Ba2Ag2Zn4GaPb [C2], -0.8% uniaxial strain along [010] by SOGGA => density of electronic states g(E) within roughly 0.2 eV on either side of the Fermi level 0.461 states/eV per atom, strain energy 0.183 meV/atom, σ_uniaxial (tensile > 0) -0.356 GPa